{"formula": "SiCl2N(CH3)2 on the mixed silicon/titanium-terminated Ti5Si3 (0001) surface", "xc": "rev-vdW-DF2", "remark": "the program warned about an electronic state", "minimum bond length from adsorbed-species nitrogen to surface titanium [Å]": 2.35, "minimum bond length from adsorbed-species silicon to surface titanium [Å]": 2.54, "minimum bond length from adsorbed-species chlorine to surface titanium [Å]": 2.66, "intra-adsorbate C–N bond length [Å]": 1.48, "intra-adsorbate N–Si bond length [Å]": 1.79, "intra-adsorbate Si–Cl bond length [Å]": 2.17}